DFT results

Cu3Ni4ZrO12 [Im-3] by r²SCAN+U → d ln M/d ln V 1.04, bulk modulus 222 GPa
monoclinic CsPu3F10 [Cm] by r²SCAN → hull distance 34 meV/atom, energy of cohesion 5.35 eV atom⁻¹, theoretical density 7.71 g/cm^3, formation enthalpy with spin-orbit coupling -3.953 eV atom⁻¹
Ni4Rh5 [I4/mmm] by r²SCAN → bandwidth of hyperbolic dispersion 0.00 eV, mean imaginary dielectric constant ε₂ due to interband transitions at wavelengths of 800 to 2500 nm 76
monoclinic Ba3Pr2UAs6 [C2/m] by r²SCAN+rVV10 → energy spacing of the two uppermost valence bands 0.12 eV